First-principles data

A (10-10)-oriented surface of VSn (P6/mmm, #191) (12.5 Å film) was studied in LDA, where its density of states N(E) averaged over approximately E_F ± 0.2 eV equals 0.816 states/eV per atom.

Within r2SCAN+D3(BJ), indium at the niobium position (In_Nb) in cubic double perovskite Sr2AlNbO6 (1 in 4) is found to have a substitutional energy of 9.08 eV.

Cadmium at the thallium position (Cd_Tl) in LuTlS2 (R-3m, #166) (1 in 7) was studied in WC (remark: doubtful), where its total spin moment m_s of the cell equals 0.404 μ_B and its highest spin moment of any atom equals 0.170 μ_B.

A neutral niobium-on-scandium antisite defect (Nb_Sc) in ScNb2Rh9 (P4/mmm, #123) (48-atom cell, from the pure elements) was studied in PBEsol, where its formation energy E_f equals 0.03 eV.